Computed values

formula & system & functional & remark & result \\
\hline
hydroxylated m-HfO$_{2}$($\bar{1}$11) slab with 2.3 singly coordinated and 2.3 bridge-bonded OH groups per nm² of surface & surface O atom (bonded to Hf, and to Hf of the adsorbate; accepting an H bond from O; level with the adsorbate-free surface's top heavy atom) beside the adsorbed product of the step O-H* + Hf(OMe)4 → O-Hf(OMe)3* + MeOH, coverage 0.76 per nm² & r2SCAN ΔSCF on r2SCAN+rVV10 geometries & its lab check passed, but had no case like this; the product may have lower forms & core-level O 1s binding energy (from the vacuum level of the adsorbate-free surface, calibrated to one measured line) 535.02 eV; core-level O 1s binding-energy shift (relative to the substrate's own line) -0.18 eV; initial-state part of the O 1s shift (relative to the substrate's own line) -0.30 eV; final-state (screening) part of the O 1s shift (relative to the substrate's own line) 0.12 eV \\
clean α-Al$_{2}$O$_{3}$(0001) & O atom (bonded to H and C, and to Al of the surface; donating an H bond to O) of intact adsorbed acetylacetone (enol), coverage 0.73 per nm² & PBEsol ΔSCF on r2SCAN+rVV10 geometries & at best metastable, as a reacted form is lower & core-level O 1s binding energy (from the vacuum level of the adsorbate-free surface, calibrated to one measured line) 540.16 eV; core-level O 1s binding-energy shift (relative to the substrate's own line) 4.70 eV \\
α-cristobalite SiO2(101) with 4.9 single silanols per nm² & surface O atom (bonded to H and Si, and to Hf of the adsorbate; level with the adsorbate-free surface's top heavy atom) beside the adsorbed product of the step O-Hf(NEtMe)3* + H → O-Hf(NEtMe)2(NMeCHMe)* + H2 (earlier: Hf(NEtMe)4 binds at O-H and loses NEtMe as HNEtMe), coverage 0.61 per nm² & r2SCAN ΔSCF on r2SCAN+rVV10 geometries & its lab check passed, but had no case like this; the product may have lower forms; less sure, as electrons probably drifted into a level that the hole pulls down & core-level O 1s binding energy (from the vacuum level of the adsorbate-free surface, calibrated to one measured line) 538.96 eV; core-level O 1s binding-energy shift (relative to the substrate's own line) 0.99 eV; final-state (screening) part of the O 1s shift (relative to the substrate's own line) 0.09 eV \\
bare amorphous InGaZnO4 & surface O atom (bonded to Ga, and to Si of the adsorbate; 0.5 Å above the adsorbate-free surface's top heavy atom) beside reacted SiH2Cl2 (split into ClH2Si (on O and Zn) and Cl (on Ga)), coverage 0.86 per nm² & r2SCAN ΔSCF on r2SCAN+rVV10 geometries & its lab check passed, but had no case like this; one small patch, and a learned potential made the glass; other products may be lower & core-level O 1s binding energy (from the vacuum level of the adsorbate-free surface, calibrated to one measured line) 537.30 eV; core-level O 1s binding-energy shift (relative to the substrate's own line) 1.27 eV; initial-state part of the O 1s shift (relative to the substrate's own line) 0.16 eV; final-state (screening) part of the O 1s shift (relative to the substrate's own line) 1.11 eV \\
O-covered Mo(110) (0.50 ML, threefold sites, 2×1) & O atom (bonded to C, and to 2 Mo of the surface) of intact adsorbed CF3COOH, coverage 0.89 per nm² & PBEsol ΔSCF on r2SCAN+rVV10 geometries & its lab check passed, but had no case like this; at best metastable, as a reacted form is lower & core-level O 1s binding energy (from the Fermi level, calibrated to one measured line) 532.95 eV \\
Ru(0001), with a full layer of H in fcc hollows & O atom (in C4H9O; bonded to C, and to 3 Ru of the surface) of reacted butanal (turned into C4H9O (with H from the slab, on Ru)), coverage 0.99 per nm² & RPBE ΔSCF on r2SCAN+rVV10 geometries & its lab check passed, but had no case like this; other products may be lower & core-level O 1s binding energy (from the Fermi level, calibrated to one measured line) 531.27 eV \\
pristine RuAl (110) facet & O atom (bonded to H and C) of intact adsorbed hexafluoroacetylacetone (enol), coverage 1.00 per nm² & PBEsol ΔSCF on r2SCAN+rVV10 geometries & its lab check passed, but had no case like this & core-level O 1s binding energy (from the Fermi level, calibrated to one measured line) 532.77 eV \\